Calculations on Si3TaTi2 (No. 65) with r2SCAN yield an enthalpy of formation of -0.43 eV/atom. With HSE06, we obtain for As2In6NP3 (No. 6) (remark: doubtful: it includes the strain energy of another functional's geometry) an enthalpy of formation of -0.19 eV/atom. Calculations on TiSHCl (R3m) with RPA@r2SCAN yield an enthalpy of formation of -1.19 eV/atom. Calculations on CdClO2Sb (No. 12) with r2SCAN+D3(BJ)-ATM yield an enthalpy of formation of -1.32 eV/atom. With PET-OMat-S (machine-learned potential), we obtain for GeSiV (No. 151) an enthalpy of formation of -0.28 eV/atom. Calculations on ordered In0.6Al0.4Sb0.8As0.2 (No. 44) with PET-OMat-S (machine-learned potential) yield an enthalpy of formation of -0.14 eV/atom. With r2SCAN, we obtain for Au2CdGeS3Te (No. 8) an enthalpy of formation of -0.24 eV/atom. Calculations on Cu7Ir (No. 187) with SevenNet-0 (machine-learned potential) yield an enthalpy of formation of 0.24 eV/atom. Calculations on CoMnRu2 (No. 139) with RPA@PBEsol (remark: not the ground state; doubtful: it includes the strain energy of another functional's geometry) yield an enthalpy of formation of 0.13 eV/atom. Calculations on AgAl15Mo3Ni2 (No. 8) with HSE06 (remark: doubtful: the cell isn't fully relaxed) yield an enthalpy of formation of -0.09 eV/atom. With SevenNet-l3i5 (machine-learned potential), we obtain for SrNbPS2 (P4/mmm) an enthalpy of formation of -1.06 eV/atom. Calculations on AsB3Sb2 (No. 8) with PBEsol yield an enthalpy of formation of 0.60 eV/atom. With PBEsol, we obtain for Be5Cd3Se4Te4 (No. 160) an enthalpy of formation of -0.39 eV/atom. Calculations on Al2Mo5 (No. 12) with HSE06 yield an enthalpy of formation of -0.12 eV/atom. With WC, we obtain for Ge3H3O6Sc (No. 160) (remark: doubtful: it includes the strain energy of another functional's geometry) an enthalpy of formation of -1.39 eV/atom. With r2SCAN, we obtain for VCuGa2 (P4/mmm) an enthalpy of formation of -0.21 eV/atom.